Crystal	System	Theory	Remark	Optical permittivity perpendicular to c	Optical permittivity along c
wurtzite AlN containing 8.33 at.% gadolinium relative to total cations	fully relaxed, single Al$_{44}$Gd$_{4}$N$_{48}$ SQS	HSE06	the same calculation in r2SCAN+rVV10 missed its lab check	4.41	4.57
wurtzite GaN co-doped with Mg (16.7% of cation sites) and Ti (16.7% of cation sites)	fully relaxed, single Ga$_{32}$Mg$_{8}$Ti$_{8}$N$_{48}$ SQS	LDA	the same calculation in r2SCAN+rVV10 missed its lab check	6.22	6.50
wurtzite AlN with Sb on 33.3% of the cation sites	stress-free, one quasi-random Al32Sb16N48 cell	HSE06	the same calculation in r2SCAN+rVV10 missed its lab check	7.71	7.27
wurtzite GaN with Lu on 33.3% of the cation sites	(0001) film at 0% biaxial strain, one quasi-random Ga32Lu16N48 cell	LDA	the same calculation in r2SCAN+rVV10 missed its lab check	6.24	6.40
wurtzite AlN containing 50 at.% indium relative to total cations	fully relaxed, single Al$_{24}$In$_{24}$N$_{48}$ SQS	r2SCAN+rVV10	this method missed its lab check	5.51	5.75
wurtzite GaN containing 16.7 at.% yttrium relative to total cations	(0001) film, 0% biaxial strain, one Ga$_{40}$Y$_{8}$N$_{48}$ SQS	r²SCAN	the same calculation in r2SCAN+rVV10 missed its lab check	5.74	5.84
wurtzite AlN with Ga on 50% of the cation sites	stress-free, one quasi-random Al24Ga24N48 cell	PBEsol	the same calculation in r2SCAN+rVV10 missed its lab check	5.12	5.32
wurtzite AlN containing 8.33 at.% yttrium relative to total cations	(0001) film, +3% biaxial strain, one Al$_{44}$Y$_{4}$N$_{48}$ SQS	LDA	the same calculation in r2SCAN+rVV10 missed its lab check	4.84	5.01
wurtzite Al$_{0.75}$Sc$_{0.25}$N containing 16.7 at.% yttrium relative to total cations	(0001) film, 0% biaxial strain, one Al$_{28}$Sc$_{12}$Y$_{8}$N$_{48}$ SQS	r2SCAN+rVV10	this method missed its lab check	5.24	5.42
P6_3mc ZnO	(0001) growth plane, +3% biaxial strain	r2SCAN+rVV10	this method missed its lab check	4.46	4.41
wurtzite ZnO containing 25 at.% strontium relative to total cations	fully relaxed, single Zn$_{36}$Sr$_{12}$O$_{48}$ SQS	r2SCAN+rVV10	this method missed its lab check	4.05	4.07
wurtzite GaN co-doped with Ca (8.33% of cation sites) and Ge (8.33% of cation sites)	fully relaxed, single Ga$_{40}$Ca$_{4}$Ge$_{4}$N$_{48}$ SQS	r2SCAN+rVV10	this method missed its lab check	5.53	5.67
wurtzite ZnO containing 50 at.% beryllium relative to total cations	fully relaxed, single Zn$_{24}$Be$_{24}$O$_{48}$ SQS	r2SCAN+rVV10	this method missed its lab check	3.54	3.61
wurtzite GaN with La on 33.3% of the cation sites	stress-free, one quasi-random Ga32La16N48 cell	r²SCAN	the same calculation in r2SCAN+rVV10 missed its lab check	6.83	6.81
wurtzite AlN co-doped with Li (16.7% of cation sites) and Ta (16.7% of cation sites)	fully relaxed, single Al$_{32}$Li$_{8}$Ta$_{8}$N$_{48}$ SQS	HSE06	the same calculation in r2SCAN+rVV10 missed its lab check	4.94	5.32
wurtzite AlN containing 41.7 at.% erbium relative to total cations	fully relaxed, single Al$_{28}$Er$_{20}$N$_{48}$ SQS	PBEsol	the same calculation in r2SCAN+rVV10 missed its lab check	5.80	5.97
wurtzite Ga0.75Sc0.25N with B on 8.33% of the cation sites	stress-free, one quasi-random Ga32Sc12B4N48 cell	LDA	the same calculation in r2SCAN+rVV10 missed its lab check	6.10	6.28
wurtzite AlN co-doped with Mg (8.33% of cation sites) and Ti (8.33% of cation sites)	(0001) film, +1% biaxial strain, one Al$_{40}$Mg$_{4}$Ti$_{4}$N$_{48}$ SQS	PBEsol	the same calculation in r2SCAN+rVV10 missed its lab check	5.02	5.41
wurtzite GaN containing 16.7 at.% indium relative to total cations	(0001) film, +1% biaxial strain, one Ga$_{40}$In$_{8}$N$_{48}$ SQS	PBEsol	the same calculation in r2SCAN+rVV10 missed its lab check	6.41	6.54
wurtzite AlN co-doped with Sr (8.33% of cation sites) and Sn (8.33% of cation sites)	fully relaxed, single Al$_{40}$Sr$_{4}$Sn$_{4}$N$_{48}$ SQS	r2SCAN+rVV10	this method missed its lab check	4.67	4.85
wurtzite AlN with Sb on 4.17% of the cation sites	stress-free, one quasi-random Al46Sb2N48 cell	LDA	the same calculation in r2SCAN+rVV10 missed its lab check	4.86	5.10
hexagonal wurtzite Al$_{0.75}$Sc$_{0.25}$N with 4.17% anion-site As doping	fully relaxed, single Al$_{36}$Sc$_{12}$N$_{46}$As$_{2}$ SQS	r²SCAN	the same calculation in r2SCAN+rVV10 missed its lab check	5.07	5.33
wurtzite AlN with Zn on 8.33% of the cation sites and O on 8.33% of the anion sites	stress-free, one quasi-random Al44Zn4N44O4 cell	PBEsol	the same calculation in r2SCAN+rVV10 missed its lab check	4.54	4.76
wurtzite Al$_{0.67}$Sc$_{0.33}$N containing 8.33 at.% yttrium relative to total cations	(0001) film, -2% biaxial strain, one Al$_{28}$Sc$_{16}$Y$_{4}$N$_{48}$ SQS	PBEsol	the same calculation in r2SCAN+rVV10 missed its lab check	5.67	5.87